Q: What does DFT-PBEsol give for the band of the torsion of OH bonded to Si (mixed with the motion of the slab's own bonds; the highest in wavenumber of 3 such; one mode per cell) at the reacting site after the step Si-O-H* + HfCl4 → Si-O-HfCl3* + HCl (earlier: SiCl4 binds at O-H and loses Cl as HCl, then H2O replaces the grafted group's Cl with OH, releasing HCl (three times)) on α-cristobalite SiO₂(101) with a single-silanol density of 4.9 nm⁻² (1.6 nm² per periodic cell) (remark: not checked against measurements; the product may have lower forms; less sure, as it couples to atoms that were held; rough, from few k-points)?
A: The infrared band strength per cell, summed over the two in-plane axes is 19 km/mol.